With DFT-PBEsol, we obtain for the band of the O-H stretch of weakly hydrogen-bonded OH bonded to Si (the lower in wavenumber of 2 such; one mode per cell) at the reacting site before the step O-HfI3* + H → O-HfI2* + HI (earlier: HfI4 binds at O-H and loses I as HI) on α-cristobalite SiO2(101) with 4.9 single silanols per nm² (1.6 nm² cell) (remark: not checked against measurements; rough, from few k-points) a sum of the two in-plane components of the infrared intensity per cell of 890 km/mol.